Task: estimate the SevenNet-0 (machine-learned potential) result for the (11-20) facet of GaInNAs [P3m1, no. 156] (d_slab = 7.5 Å).
Answer: surface energy 0.3 J/m2

Q: What does LDA give for the (11-20) facet of SnCuSb [P3m1, no. 156] (d_slab = 6.1 Å) (remark: doubtful: it includes the strain energy of another functional's geometry)?
A: The surface energy is 0.7 J/m2.

Task: estimate the r2SCAN result for the (100) surface of SrMgAg5 [I-4m2] (7.2 Å film).
Answer: surface energy 0.9 J/m2

Q: What does PET-OMat-S (machine-learned potential) give for the (100) facet of NiTiSi2 [P4/nmm, no. 129] (d_slab = 10.7 Å)?
A: The surface energy is 2.0 J/m2.

Task: estimate the HSE03 result for the (11-20) facet of VTiZr2N4 [R3m, no. 160] (d_slab = 6.2 Å) (remark: doubtful: it includes the strain energy of another functional's geometry).
Answer: surface energy 2.5 J/m2

Q: What does CHGNet 0.3.0 (machine-learned potential) give for the (100) facet of GdFeO3-type MnBiO3 (d_slab = 11.2 Å)?
A: The surface energy is 0.3 J/m2.

Task: estimate the r2SCAN+D3(BJ)-ATM result for the (10-10) surface of Y6PdBi2 [P-62m] (7.2 Å film).
Answer: surface energy 1.0 J/m2

Task: estimate the PBEsol result for the (010) facet of AgPtY [Cmcm, no. 63] (d_slab = 14.3 Å).
Answer: surface energy 1.6 J/m2

Task: estimate the r2SCAN+rVV10 result for the (100) surface of PtNi3 [I4/mmm] (9.0 Å film) (remark: doubtful: it includes the strain energy of another functional's geometry).
Answer: surface energy 2.8 J/m2

Task: estimate the PET-OMat-S (machine-learned potential) result for the (11-20) facet of MoTiC [R3m, no. 160] (d_slab = 9.1 Å).
Answer: surface energy 3.0 J/m2

Task: estimate the SCAN+rVV10 result for the (10-10) facet of Cr4Mo3V2 [P-3m1, no. 164] (d_slab = 14.5 Å) (remark: doubtful: it includes the strain energy of another functional's geometry).
Answer: surface energy 3.6 J/m2

Q: What does HSE06 give for the (110) facet of TaY4N5 [I4, no. 79] (d_slab = 10.5 Å) (remark: doubtful: it includes the strain energy of another functional's geometry)?
A: The surface energy is 1.8 J/m2.

Task: estimate the r2SCAN result for the (0001) facet of Rh9TaPu2 [P-3m1, no. 164] (d_slab = 20.4 Å).
Answer: surface energy 1.8 J/m2

Q: What does HISS give for the (10-11) facet of Ga3Pt3Sc [R-3, no. 148] (d_slab = 11.0 Å) (remark: doubtful: it includes the strain energy of another functional's geometry)?
A: The surface energy is 1.5 J/m2.

Q: What does PBEsol give for the (001) facet of SrBaGe3 [Cmcm, no. 63] (d_slab = 4.2 Å)?
A: The surface energy is 0.7 J/m2.

Q: What does HSE06 give for the (010) facet of Al4Ni4CoTi [Cm, no. 8] (d_slab = 6.1 Å) (remark: doubtful: it includes the strain energy of another functional's geometry)?
A: The surface energy is 1.9 J/m2.